First-principles data

We ran DFT-r2SCAN on ScNbNi6 in Pmm2 and found that its resistivity × MFP, worst axis is 18.5 ×10⁻¹⁶ Ω m².